DFT results

MACE-MPA-0 (machine-learned potential) predicts that ZrTiNi2Ge2 in No. 160 has a shear modulus (VRH average) of 67.47 GPa, a VRH Young's modulus of 174.8 GPa, a C11 of 235.0 GPa, a C12 of 92.20 GPa, a C13 of 95.06 GPa and a C33 of 247.5 GPa.

r2SCAN meta-GGA gives a neutral iron-site vacancy (10-fold site) in YTi2Fe9 in No. 166 (simulation box of 36 atoms) (remark: doubtful) a density of states within about 0.4 eV of the Fermi energy of 0.585 states/eV per atom, a degree of spin polarisation around E_F of -36.85 %, a net spin magnetic moment per cell of 51.17 Bohr magnetons and a maximum atom-resolved spin moment of 2.743 Bohr magnetons.

HSE06 hybrid DFT predicts that Mg6ZnIn2(10-10) in No. 189 (film 7.0 angstroms in thickness) has a workfunction of 3.98 eV.

HSE06 hybrid DFT predicts that a neutral Rh interstitial in ZrRhAs in F-43m (24-atom cell) (remark: doubtful) has a computed largest spacing between adjacent energy levels near the Fermi level of 0.470 eV.

MS-PBEl gives a molybdenum dopant on a zirconium site (8-fold site) in Mn5Si3-type Zr5Si3 in No. 193 (substituted fraction x = 1/20) a density of states within about 0.4 eV of the Fermi energy of 0.516 states/eV per atom.

PBEsol0 gives La2Cu2SO3 in No. 166 an absorption edge at α = 10 μm⁻¹ of 4.546 eV, a R(589 nm) of 13.45 %, a refractive index at 589 nm of 2.158, a 589 nm extinction coefficient of 0.000, a refractive index at 193 nm of 2.266 and a 193 nm extinction coefficient of 0.999.

DFT-LDA predicts that a neutral phosphorus-site vacancy (site 5 of 6) in In3GaAl2P6 in No. 8 (pure-element reservoirs, 36-atom supercell) (remark: doubtful: it includes the strain energy of another functional's geometry) has a defect formation enthalpy ΔH_f of 2.82 eV.

HISS gives β-TeO3(10-10) (film 7.2 angstroms in thickness) a valence band maximum below the vacuum level of 10.21 eV.

DFT (PBEsol) gives Ti7Cu3Al4 in No. 99 a C33 of 188.3 GPa, a C44 of 106.5 GPa and a Poisson's ratio (Voigt–Reuss–Hill average) of 0.282.

DFT-LDA predicts that SrGa5 in No. 191 has a computed E_gap of 0.00 eV.

GW (G0W0 from r²SCAN) gives a neutral lithium-site vacancy (site 2 of 5) in Li8TeSe3O16 in No. 3 (simulation box of 28 atoms) a computed largest spacing between adjacent energy levels near the Fermi level of 2.334 eV and a computed energy gap between occupied and unoccupied states of 2.334 eV.

SOGGA gives Ge4Sn4SeSTe6 in No. 107 (remark: doubtful: the cell and its end members may not have kept one structure) an E_mix (ref. Ge2Sn2STe3 and Ge2Sn2SeTe3, both P4mm) of 0.661 meV atom⁻¹.